First-principles data

| Crystal | Method | Remark | Segregation energy referenced to the solute's lowest-energy site in bulk Ru (negative values favor segregation) [eV] |
|---|---|---|---|
| Sn diffusion along the (10-12)[1-210] symmetric tilt grain boundary in hcp Ru | r2SCAN meta-GGA | this method missed its lab check | -0.50 |